| crystal | space group | system | functional | remark | result |
|---|---|---|---|---|---|
| β-Si$_{3}$N$_{4}$ | P6$_{3}$/m | Ta interstitial defect, charge +3, spin 1, about S6 symmetry, nucleus: N with 3 Si at 1.78 to 1.80 Å and 1 Ta at 2.34 Å, 2.34 Å from the atom with the most spin, mean of 6 alike | PBEsol on HSE06 geometries | - | a$_{iso}$(¹⁴N) -0.73 MHz; ¹⁴N anisotropic hyperfine constant b (A∥ = a + 2b) -0.31 MHz; ¹⁴N NQCC -0.83 MHz; net spin within the atom's Voronoi cell 0.032 electrons |
| Si2N2O | Cmc21 | Al on Si's site, charge 0, spin 1/2, about C1 symmetry, nucleus: N with 2 Si at 1.68 to 1.70 Å and 1 Al at 1.81 Å, 2.89 Å from the atom with the most spin | HSE06 hybrid DFT | - | a$_{iso}$(¹⁴N) 5.91 MHz; ¹⁴N anisotropic hyperfine constant b (A∥ = a + 2b) 2.96 MHz; ¹⁴N NQCC -1.37 MHz; η$_{Q}$ 0.81; net spin within the atom's Voronoi cell 0.055 electrons; integrated s spin density inside the atomic PAW sphere 0.003 electrons |
| wurtzite AlN | P6$_{3}$mc | C interstitial defect, charge +3, spin 1/2, about C3v symmetry, nucleus: N with 4 Al at 1.85 to 1.92 Å, 4.54 Å from the atom with the most spin, mean of 3 alike | r2SCAN on HSE06 geometries | this charge is never the stable one; a lower, rearranged state exists; in a test radical the isotropic part was over 25% off the all-electron value | a$_{iso}$(¹⁴N) 2.59 MHz; ¹⁴N anisotropic hyperfine constant b (A∥ = a + 2b) 0.48 MHz |
| wurtzite GaN | - | Sb substituting for Ga, charge +1, spin 1/2, about C3v symmetry, nucleus: N with 3 Ga at 1.97 Å and 1 Sb at 2.07 Å, 3.44 Å from the atom with the most spin, mean of 3 alike | HSE06 hybrid DFT | - | a$_{iso}$(¹⁴N) 66.9 MHz; ¹⁴N anisotropic hyperfine constant b (A∥ = a + 2b) 7.24 MHz; ¹⁴N NQCC 1.01 MHz; η$_{Q}$ 0.03; net spin within the atom's Voronoi cell 0.143 electrons; integrated s spin density inside the atomic PAW sphere 0.022 electrons |